DFT results

| crystal | system | method | remark | result |
|---|---|---|---|---|
| CF₂C(O)CHC(CF₃)O* dissociation to CF₃C(O)CHC(CF)O* + F* at the (0001) surface of ruthenium | - | harmonic transition-state theory on optB88-vdW//rev-vdW-DF2 | the same calculation in rev-vdW-DF2 missed its lab check on barriers | log10 of the rate constant of the forward reaction in s⁻¹ at 200 °C 8.6; log10 of the rate constant of the forward reaction in s⁻¹ at 300 °C 9.3; log10 of the rate constant of the forward reaction in s⁻¹ at 400 °C 9.8; log10 of the backward rate constant in site⁻¹ s⁻¹ at 300 °C and unit coverages 4.7 |
| gallium zinc oxide (amorphous, 1 Ga per 1 Zn) | O atom (of a hydroxyl; neighbours Ga at 1.97 Å (which has 5 O), Zn at 2.04 Å (5 O); H at 0.974 Å; 0.97 Å from the defect) at interstitial H (charge -1; as a hydroxyl; nearest metals Ga at 2.4 Å, Zn at 2.4 Å, Ga at 2.7 Å, Ga at 2.8 Å and Ga at 2.8 Å) | r²SCAN ΔSCF | a learned potential made the glass; metals trap two of the electrons, and in HSE06 such forms are almost never as stable as charge +1; includes a lasting rearrangement of the glass; without the cell's charged background, about 0.2 eV higher per unit of positive charge | O 1s chemical shift in binding energy, referenced to the average of all O sites in the defect-free film 0.68 eV |